Simulation summary

We ran TPSS on Cr4VN5 [R-3m] (remark: doubtful: it includes the strain energy of another functional's geometry) and found that its formation enthalpy is -0.54 eV atom⁻¹.